First-principles data

InBNAs [P-6m2] by PBE+D3(BJ) -> bulk modulus B_0 64 GPa
AlInNSb [R3m] by PET-MAD-S 1.6 (machine-learned potential) -> bulk modulus B_0 69 GPa
AlFe2BiO6 [R3] by MACE-MPA-0 (machine-learned potential) -> bulk modulus B_0 155 GPa
ordered GaP0.4As0.4Sb0.2 [Imm2], keeping the Al5P2As2Sb lattice by DFT-PBEsol -> bulk modulus B_0 66 GPa
TaLi2PO6 [R-3] by DFT-PBE -> bulk modulus B_0 183 GPa
Ta2SnBa3O9 [P-3m1] by MACE-MPA-0 (machine-learned potential) -> bulk modulus B_0 107 GPa
WO3 [Pm-3m] by DFT-PBE -> bulk modulus B_0 235 GPa; vs measured: WO3 (P21/c): bulk modulus = 27 GPa
AlSc2Y3N6 [P2/m] by PET-OMat-S (machine-learned potential) -> bulk modulus B_0 161 GPa
NaLiTa2O6 [R32] by DFT-PBEsol -> bulk modulus B_0 147 GPa
cubic FeVSb by DFT (r2SCAN) -> bulk modulus B_0 176 GPa
ordered In0.5Ga0.25Al0.25N [P3m1] by PET-OMat-S (machine-learned potential) -> bulk modulus B_0 142 GPa
SnSrTa2O6 [P4/mmm] by MACE-MPA-0 (machine-learned potential) (remark: doubtful: the cell is unstable against strain in DFT) -> bulk modulus B_0 190 GPa
GaCa4LiAs4 [Cm] by PET-OMat-S (machine-learned potential) -> bulk modulus B_0 41 GPa
Sc2GeSiO7 [Cm] by SevenNet-l3i5 (machine-learned potential) -> bulk modulus B_0 147 GPa
ordered Hf1.5Zr0.5N [Amm2] by SevenNet-l3i5 (machine-learned potential) -> bulk modulus B_0 176 GPa
Al2InAs3 [I-4m2] by PET-MAD-S 1.6+D3(BJ) (machine-learned potential) -> bulk modulus B_0 66 GPa
Sn2PbSeTe2 [P21/m] by PET-OMat-S (machine-learned potential) -> bulk modulus B_0 39 GPa
CdZnC2S6 [R-3] by PET-OMat-S (machine-learned potential) -> bulk modulus B_0 51 GPa
fcc K by DFT (r2SCAN) -> bulk modulus B_0 4 GPa; vs measured: K (bcc, Im-3m): bulk modulus = 3.2 GPa (298 K)
ordered Hg0.25Zn0.75S [P3m1] by PET-MAD-S 1.6+D3(BJ) (machine-learned potential) -> bulk modulus B_0 72 GPa
ScIn2Al3N6 [P3m1] by MACE-MPA-0 (machine-learned potential) -> bulk modulus B_0 158 GPa
CuAg [Pm-3m] by optB88-vdW -> bulk modulus B_0 116 GPa
In5P4As [Imm2] by GFN1-xTB (tight binding) -> bulk modulus B_0 64 GPa
ZrSi5C6 [P31m] by GFN1-xTB (tight binding) -> bulk modulus B_0 186 GPa
B1 InN by DFT-PBE -> bulk modulus B_0 158 GPa; vs measured: bulk modulus = 170 GPa (rocksalt)
AlIn2SbAs2 [P3m1] by MACE-MPA-0 (machine-learned potential) -> bulk modulus B_0 47 GPa
Zr2Hf3CN4 [R3m] by PET-OMat-S (machine-learned potential) -> bulk modulus B_0 242 GPa
Ge5Si [P-3m1] by DFT-PBEsol -> bulk modulus B_0 73 GPa
CoTiPr2O6 [Fm-3m] by SevenNet-l3i5 (machine-learned potential) -> bulk modulus B_0 137 GPa
KNaGeF6 [F-43m] by PET-MAD-S 1.6 (machine-learned potential) -> bulk modulus B_0 39 GPa
HfZrNb2O8 [P2] by MACE-MPA-0 (machine-learned potential) -> bulk modulus B_0 190 GPa
FeMoPBi [Pm] by PET-OMat-S (machine-learned potential) -> bulk modulus B_0 98 GPa